Calculated properties

Compound  Space group  Method  Result
trigonal MgHg5S3Se3  P3m1  DFT-PBEsol  energy of formation -0.37 eV/atom
Ti4RhAl7  Pmmm  PET-OMat-S (machine-learned potential)  bulk modulus 115 GPa